Simulation summary

Crystal  Theory  Remark  Distance to the nearest S atom (at the easiest hop's saddle) [Å]  Height above the clean surface's outermost atom (at the easiest hop's saddle) [Å]  Bader charge (at the easiest hop's saddle) [e]  Magnitude of its Hirshfeld spin moment (at the easiest hop's saddle) [μB]
one manganese atom adsorbed on a 1T-phase SnS₂ monolayer  r²SCAN+rVV10  may depend on the cell and k-mesh  2.32  1.04  1.18  4.51